Calculations on In3GaP3As (No. 6) (ε_biax = -2.25% in the (001) plane) with HSE06 yield a maximum first-shell In–neighbour separation r_max of 2.626 Å and a lattice strain perpendicular to the (001) planes of 1.557 %. With vdW-DF3-opt2, we obtain for MgCdI2 (No. 194) (remark: without LO-TO splitting) a highest optical phonon frequency at Γ of 283 cm^-1. Calculations on NaCuCdS2 (No. 156) with PBE0-1/3 yield a calculated energy band gap of 2.64 eV. With HSE06, we obtain for LaYAuZn (No. 99) a density of electronic states g(E) within roughly 0.2 eV on either side of the Fermi level of 0.664 states/eV per atom, a Fermi velocity averaged over the Fermi surface of 3.918 10⁵ m/s, a Hill shear modulus of 28.49 GPa, a Hill Young's modulus E_H of 74.31 GPa, a C11 of 96.34 GPa and a C12 of 48.22 GPa. Calculations on Ru2CoCu (No. 166) with PBEsol yield a volume of 12.2 Å3/atom. Calculations on LiPbCl3 (No. 6) with optB86b-vdW yield an effective mass of electrons of 0.61 m0. Calculations on CdZn5S4Te2 (No. 8) with PBEsol yield a volume of 22.8 Å3/atom. With PBEsol, we obtain for SrZrO2Te (No. 99) a bulk modulus B_0 of 88 GPa. Calculations on Li7O2Cl3 (No. 139) with MACE-MPA-0 (machine-learned potential) yield a ΔH_f of -1.90 eV atom⁻¹. With r²SCAN, we obtain for LiCuAl2SeTe3 (P1) an effective mass of electrons of 0.23 m0. With HSE12, we obtain for KAuSe (No. 62) a calculated energy band gap of 3.11 eV. Calculations on MgFePt2 (No. 123) (ε_biax = +1% in the (001) plane) with SevenNet-l3i5 (machine-learned potential) (remark: doubtful: it relaxed to a cell whose proportions differ from the given one's by over 8%; without LO-TO splitting) yield a highest optical phonon frequency at Γ of 337 cm^-1.